Computed values

PBEsol gives Pd₂Ni₂GeSi (space group No. 99) an E_f of -0.62 eV per atom.
GAM predicts that MgV2B6 (space group P6/mmm) has an E_f of -0.47 eV per atom.
optB88-vdW predicts that Mo₄Se₂TeS₅ (space group No. 8) has an E_f of -0.74 eV per atom.
PET-OMat-S (machine-learned potential) predicts that ScB₂C (space group No. 51) has an E_f of -0.47 eV per atom.
PET-OMAD-S (machine-learned potential) predicts that Cu₃Ag₂Sn (space group No. 38) has an E_f of 0.04 eV per atom.
PBEsol gives MgNi₆As₄ (space group No. 187) an E_f of -0.35 eV per atom.
r2SCAN gives Zn₈SeTe₇ (space group No. 25) an E_f of -0.59 eV per atom.
MS0 predicts that Ba₂AcLaO₄I₂ (space group No. 8) (remark: doubtful: it includes the strain energy of another functional's geometry) has an E_f of -3.04 eV per atom.
WC gives Ti2Ta2AgCu5 (space group P4mm) (remark: doubtful: it includes the strain energy of another functional's geometry) an E_f of 0.05 eV per atom.
r²SCAN+D3(BJ) gives In₃Al₂As₃Sb₂ (space group No. 44) (remark: doubtful: it includes the strain energy of another functional's geometry) an E_f of -0.32 eV per atom.
HSE06 predicts that Pb₅MgSe₃S₃ (space group No. 123) has an E_f of -0.68 eV per atom.
LDA predicts that AlGa₅N₅As (space group No. 187) (remark: doubtful: it includes the strain energy of another functional's geometry) has an E_f of 0.02 eV per atom.
HSE06 gives Pt2ZnGe2 (space group P-3m1) an E_f of -0.44 eV per atom.
r2SCAN predicts that TiPt₂Al₄ (space group No. 166) has an E_f of -0.95 eV per atom.
SevenNet-l3i5 (machine-learned potential) predicts that Hf₂V₃N₅ (space group No. 187) has an E_f of -1.13 eV per atom.
LDA predicts that Y2Ir6Al3B (space group P-6m2) (remark: doubtful: it includes the strain energy of another functional's geometry) has an E_f of -0.71 eV per atom.